Calculated properties

r2SCAN run on low-density a-InGaZnO4 model with ρ = 5.53 g·cm⁻³, O atom (bonded to 2 In and 1 Ga at 1.87 to 2.17 Å), defect-free, quenched sample 4 (remark: such values missed their lab check; a learned potential made the glass) finished: ¹⁷O quadrupole coupling constant (C_Q) = 3.21 MHz, electric-field-gradient (EFG) asymmetry η = 0.79